Simulation summary

PBE0 gives Ga5Al2P3Sb4 (R3m) (external pressure of 6 GPa) an atomic volume of 23.2 Å^3/atom.
DFT-LDA gives NbIr2Al (Fm-3m) (remark: without LO-TO splitting) a highest-frequency Γ mode without LO–TO splitting of 273 1/cm.
DFT-LDA gives CsFeF6 (R-3m) a maximum spin magnetic moment on a single atom of 2.235 Bohr magnetons.
BLYP gives SrRuCoAs2 (I-4m2) a density of states N(E) averaged over approximately EF ± 0.2 eV of 0.465 states/eV per atom.
r²SCAN+D3(BJ) predicts that TeOF2 (Pca21) has a ΔHf of -1.77 eV atom⁻¹.
DFT (PBEsol) predicts that MoSi2-type Au2Al (I4/mmm) (biaxially strained by +2% in the (110) plane) (remark: without LO-TO splitting) has a highest-frequency Γ mode without LO–TO splitting of 233 1/cm.
rev-vdW-DF2 predicts that Hf3ZrCN3 (Immm) has a density of states N(E) averaged over approximately EF ± 0.2 eV of 0.260 states/eV per atom.
r2SCAN meta-GGA gives TaNbMo (I4/mmm) a density of states N(E) averaged over approximately EF ± 0.4 eV of 0.912 states/eV per atom, a highest Γ-point phonon frequency of the simulation cell of 243.4 1/cm and an energy relative to the composition-weighted average of TaMo2 and TaNb2 in their P4/mmm forms of 14.92 meV atom⁻¹.